Computed values

Formula, Space group, Case, Method, Formation energy (EF = Eg/2) [eV]
orthorhombic Be2PN3, Cmc21, "N_i center, in the growth that favours it most", r²SCAN with HSE06 band edges, 6.60